Rh2OS2 (Ibca)
functional: r2SCAN+rVV10
volume: 14.6 Å³ per atom

YAl(BO3)2 (R-3, #148)
functional: r²SCAN
volume: 9.7 Å³ per atom

Mg4SnB2 (C2/m)
functional: r²SCAN
volume: 17.2 Å³ per atom

La4AsO2 (P-3, #147)
functional: r2SCAN+rVV10
volume: 24.0 Å³ per atom